DFT results

With PBEsol, we obtain for Au at the Σ17 (530)[001] symmetrical tilt grain boundary in body-centred cubic Mo (1 solute atom per 0.87 nm²) (remark: the same calculation in r2SCAN missed its lab check) a segregation energy at the preferred site with respect to the substitutional position in bulk Mo (negative = exothermic) of -1.04 eV.